DFT results

| compound | space group | case | theory | remark | result |
|---|---|---|---|---|---|
| Ti$_{3}$Ir$_{2}$Ga$_{3}$ | P-62m | - | HSE06 hybrid DFT | - | density of electronic states g(E) within roughly 0.4 eV on either side of the Fermi level 0.243 states/eV per atom |
| InGaBi$_{2}$ | I-42d | - | GAM | - | ΔE$_{f}$ 0.03 eV per atom |
| HfZr$_{2}$TiO$_{8}$ | I-42m | - | DFT (PBEsol) | - | volume per atom 10.9 Å^3/atom |
| Sc$_{3}$ZnAl$_{2}$ | P4/mmm | -1.5% biaxial strain in the (110) plane | HSE06 hybrid DFT | - | lowest Γ-point phonon frequency excluding acoustic modes (imaginary reported as negative) 124.5 cm⁻¹ |
| Ac$_{4}$SeS$_{3}$Br$_{4}$ | I-42m | - | r2SCAN meta-GGA | - | density 5.928 g/cm3; average distance from each atom to its closest neighbor 3.098 angstrom; lattice constant a 7.300 angstrom; c lattice constant 14.75 angstrom; mean nearest-neighbour (NN) distance of sulfur for a coordination number of 4 2.981 angstrom; mean nearest-neighbour (NN) distance of selenium for a coordination number of 4 3.042 angstrom |
| Ga$_{2}$AlAs$_{3}$ | I-4m2 | - | r2SCAN meta-GGA | - | density 4.750 g/cm3; average distance from each atom to its closest neighbor 2.454 angstrom; lattice constant a 4.012 angstrom; c lattice constant 16.99 angstrom; mean distance between the arsenic site and the 4 closest atoms 2.456 angstrom |
| InRhF$_{6}$ | R-3 | - | r2SCAN meta-GGA | doubtful | hole effective mass m$_{h}$* harmonically averaged over directions 5.853 mₑ |
| ScPt$_{2}$Ga | P4/mmm | - | r2SCAN meta-GGA | - | in-plane ρλ product 8.657 10⁻¹⁶ Ω m²; bulk resistivity × MFP, c direction 205.6 10⁻¹⁶ Ω m² |